Computed values

the gas-phase reaction V(NEtMe)4 + NH3 → V(NH2)(NEtMe)3 + HNEtMe by PBE0-D3(BJ) (remark: not checked against measurements) -> 298 K reaction enthalpy 16.5 kJ/mol, reaction entropy change at 298 K, 1 bar 38 J/(mol K)